1. K₂PuI₄Br₂ (C2/m): r²SCAN+rVV10 spacing between the uppermost valence band and the next one of like spin 0.09 eV
2. Sr2MnO3F (P4/nmm): r²SCAN+U spacing between the uppermost valence band and the next one of like spin 0.00 eV
3. potassium lithium iron chloride KLiFeCl₄ (P2₁): r²SCAN+U+rVV10 spacing between the uppermost valence band and the next one of like spin 0.62 eV
4. samarium cobalt gallium sulfide Sm₃CoGaS₇ (P6₃): r2SCAN meta-GGA spacing between the uppermost valence band and the next one of like spin 0.01 eV
5. copper iron chloride Cu₂FeCl₆ (P1̄): r²SCAN+U+rVV10 spacing between the uppermost valence band and the next one of like spin 0.08 eV
6. rubidium cadmium iron chloride Rb₃Cd₂FeCl₉ (C2/m): r²SCAN+U+rVV10 spacing between the uppermost valence band and the next one of like spin 0.34 eV
7. barium manganese fluoride BaMnF₅ (C2/c): r²SCAN+U spacing between the uppermost valence band and the next one of like spin 0.92 eV
8. Ce₂I₃Cl₂ (C2/m): r²SCAN+U spacing between the uppermost valence band and the next one of like spin 0.87 eV
9. rubidium bismuth plutonium selenide Rb₄BiPu₃Se₈ (R3̄m): r²SCAN+rVV10 spacing between the uppermost valence band and the next one of like spin 0.00 eV, energy distance to the opposite-spin VBM 1.12 eV
10. sodium palladium fluoride Na₆PdF₈ (Fm3̄m): r2SCAN meta-GGA spacing between the uppermost valence band and the next one of like spin 0.00 eV
11. magnesium cobalt hydride Mg₂CoH₄ (Cmcm): r2SCAN meta-GGA spacing between the uppermost valence band and the next one of like spin 0.19 eV
12. rubidium uranium plutonium sulfide Rb₂UPu₂S₆ (C2/m): r²SCAN+rVV10 spacing between the uppermost valence band and the next one of like spin 0.00 eV